DFT results

DFT-r2SCAN gives Be₃(PO₄)₂ (C2/c) a shear modulus of 74.0 GPa, a Young's modulus of 182 GPa, a Poisson ratio of 0.23, a density of 2.87 g/cm³, a hydrostatic bulk modulus of 110 GPa and a universal anisotropy index of 0.34.
r²SCAN+rVV10 predicts that C15H17N3O (P-1) has a hole mass (at 21° from the normal to the ac plane) of 5.1 m_e, a hole mass (at 16° from [11−1]) of 6.9 m_e and a hole mass (at 20° from [101]) of 9.6 m_e.
DFT-r2SCAN gives cubic Ba2BiTaO6 (Fm-3m) a bulk over shear modulus of 2.27, a longitudinal sound speed of 5.30 km/s, a transverse sound speed of 2.79 km/s, a mean sound speed of 3.12 km/s, a Debye temperature of 370 K and a minimum lattice thermal conductivity of 0.96 W/(m K).
DFT-r2SCAN gives Ba3InSb2O9 (P-3m1) a shear modulus of 84.8 GPa, a Young's modulus of 213 GPa, a Poisson ratio of 0.25, a density of 6.93 g/cm³, a hydrostatic bulk modulus of 144 GPa and a universal anisotropy index of 0.00.
DFT-r2SCAN predicts that Zr4AlSn (I422) has a reflectance (450 nm) of 51 %, a reflectance (550 nm) of 50 %, a reflectance (633 nm) of 50 % and a reflectance (650 nm) of 50 %.
DFT-r2SCAN gives Sr2HIO6 (P1) a mean Bader basin volume (Sr) of 16.8 Å³, a mean Bader basin volume (H) of 2.0 Å³, a mean Bader basin volume (I) of 8.5 Å³ and a mean Bader basin volume (O) of 14.7 Å³.
r²SCAN+rVV10 shifted to the HSE06 gap gives Li₂HgI₄ (I4̄2m) an onset of direct absorption at 1 per μm of 3.06 eV, a theoretical onset above band gap of 0.03 eV, an onset of direct absorption at 10 per μm of 3.46 eV, a direct absorption at 589 nm of 0.00 per μm and an efficiency of an ideal solar cell 0.5 μm thick by direct absorption of 3.9 %.
DFT-r2SCAN gives Ba2AuAl6Si4 (R-3m) a shear modulus of 40.0 GPa, a Young's modulus of 100 GPa, a Poisson ratio of 0.25, a density of 4.18 g/cm³, a hydrostatic bulk modulus of 67.7 GPa and a universal anisotropy index of 0.61.
r²SCAN+rVV10 gives Y4Bi3Se (Cmmm) a states at Fermi level with spin-orbit coupling of 0.28 per eV per atom.
DFT-r2SCAN predicts that NiCu₅Ga₂ (P4/mmm) has an interband ε2 (3 eV) of 9.1 and an interband ε2 (5 eV) of 8.8.
DFT-HSE06 gives Li₃CoCr₃O₈ (R3̄m) a sizes of the largest moments within atomic spheres (Cr) of 2.44 μB and a sizes of the largest moments within atomic spheres (Co) of 1.10 μB.
DFT-r2SCAN predicts that LaMgAu₂Al₂ (P3̄m1) has an absorption of a small sphere in water (400 to 700 nm) of 19 μm²/μm³ and an absorption of a small sphere in water (700 to 1350 nm) of 6.1 μm²/μm³.
DFT-r2SCAN predicts that LaAl₇ (Fm3̄m) has a wavelength (dip in reflectance) of 650 nm and a reflectance (dip in reflectance) of 70 %.
r²SCAN+rVV10 gives Rb₂YbCuCl₆ (Fm3̄m) a nearest neighbours (Cu–Cl) of 2.47 Å, a nearest neighbours (Yb–Cl) of 2.61 Å and a nearest neighbours (Rb–Cl) of 3.59 Å.
DFT-r2SCAN predicts that LaMgIn₂ (Fm3̄m) has an interband ε2 (3 eV) of 14 and an interband ε2 (5 eV) of 3.7.
r²SCAN+rVV10 predicts that KZr₂Te₆ (Amm2) has a width of hyperbolic range of 1.11 eV and a mean interband ε2 from 800 to 2500 nm of 3.5.
r²SCAN+rVV10 predicts that Ba₄CaTe₅ (R3̄m) has an energy of formation of -2.1 eV per atom.
r²SCAN+rVV10 shifted to the HSE06 gap predicts that RbAu2As (Cmcm) has a refractive index at 589 nm (along a) of 4.59, a refractive index at 589 nm (along b) of 2.76 and a refractive index at 589 nm (along c) of 2.98.
DFT-r2SCAN predicts that CaMn₄In₈ (I4/mmm) has a volume of 22 Å³ per atom.
DFT-r2SCAN gives V2CoPt2 (C2/m) a volume of 14 Å³ per atom.
r²SCAN+rVV10 predicts that GaSnI₂Cl (Cmcm) has an electron mass within layers of 0.47 m_e, an electron density of states mass of 0.73 m_e, an effective density of conduction states at 300 K of 1.6e+19 per cm³, a distance to the next conduction band of 0.06 eV, a hole mass of 0.54 m_e and a hole mass within layers of 0.58 m_e.
DFT-r2SCAN predicts that LaZn₂Al₂ (I4/mmm) has an energy of formation of -0.5 eV per atom.
r²SCAN+rVV10 predicts that C34H22S4 (C2/m) has a mean Bader basin volume (C) of 11.1 Å³, a mean Bader basin volume (H) of 6.5 Å³ and a mean Bader basin volume (S) of 23.8 Å³.
DFT-r2SCAN predicts that Mo₂Rh₉Zn (P4/mmm) has a permittivity at 633 nm (ε1) of -9.2 and a permittivity at 633 nm (ε2) of 64.
r²SCAN+SOC gives CdBr (C2/m) a r2SCAN gap with the coupling of 2.53 eV.
DFT-r2SCAN gives recoil-free γ-ray resonance absorption by ruthenium-99 in Y₃Ru₂Sn (P4/mmm) an isomer shift against Ru metal (Ru) of -0.19 mm/s, a quadrupole coupling (Ru) of 0.25 mm/s, a field gradient Vzz (Ru) of 3.18 ×10²¹ V/m² and a field gradient's asymmetry (Ru) of 0.00.
DFT-r2SCAN gives Ti₂Fe₃ (I4/mmm) an interband ε2 (3 eV) of 20 and an interband ε2 (5 eV) of 8.9.
r²SCAN+rVV10 predicts that Sr2YbAsCl3 (P4/mmm) has an electron mass (in the ab plane) of 0.55 m_e and an electron mass (along c) of 0.30 m_e.
DFT-r2SCAN predicts that NbNiGe₂ (P4/nmm) has a states at the Fermi level of 0.38 per eV per atom.
r²SCAN+U shifted to the HSE06 gap predicts that Ba₂Ni(PO₄)₂ (P2₁/c) has an onset of direct absorption at 1 per μm of 5.61 eV, a theoretical onset above band gap of 0.01 eV, an onset of direct absorption at 10 per μm of 6.90 eV, a direct absorption at 589 nm of 0.00 per μm and an efficiency of an ideal solar cell 0.5 μm thick by direct absorption of 0.0 %.
DFT-r2SCAN gives Fe₂Ni₃Pd₄ (C2/m) a site moments (Fe) of 3.23 μB.
DFT-r2SCAN gives SrCaCd2Pb2 (P3m1) a states at the Fermi level of 0.092 per eV per atom.